First-principles data

Calculations on InSc4B2N7 (Cm) with DFT-PBE yield an average bond length from B to its 6 closest atoms of 2.023 angstrom.